Calculated properties

1. clean (111) facet of Pt, bis(cyclopentadienyl)ruthenium adsorbed, 1.07 nm² cell: r²SCAN+rVV10 (remark: crowded by its periodic images; its electronic state is in doubt; the adsorbed molecule has a nearly broken bond) shortest distance from the molecule's Ru to the surface's Pt 2.50 Å, shortest distance from the molecule's C to the surface's Pt 2.07 Å, elongation of the molecule's most stretched Ru-C bond on adsorption 109 %, net Bader charge of the adsorbed molecule 0.52 e